With ωB97X-D3(BJ), we obtain for gaseous ReO3⁻ (singlet, anion of: rhenium trioxide) a r(Re-O) (center to ligand) of 1.723 angstrom and a θ(O–Re–O) of 120 degrees. Calculations on the aqueous-phase reaction of H₃PO₄, aided by H₃O⁺, with the silicon nitride model compound Si(NH₂)₃-NH₂ to break the Si–N bond (explicit solvation by 3 extra waters, 1 molar etchant in preassociated form, associative channel) with PBE0-D3(BJ)/SMD//B3LYP-D4 (remark: this method missed its lab check; the change with temperature is unreliable; probably overstates the barrier, as another protonated group would leave first; ωB97M-V's Si-N barriers are far below those from measured etch rates) yield a common logarithm of the transition-state theory (TST) rate per bond per second with 1 molar pre-associated etchant at 80 °C of -0.1 and a common logarithm of the transition-state theory (TST) rate per bond per second with 1 molar pre-associated etchant at 160 °C of 2.4.